DFT results

| compound | space group | theory | magnetic moment [μB/atom] |
|---|---|---|---|
| Ga9Ta6Ti24CsC18O6 | P-62m | r2SCAN | 0.0 |
| NiBaAs2 | Cmcm | r2SCAN | 0.0 |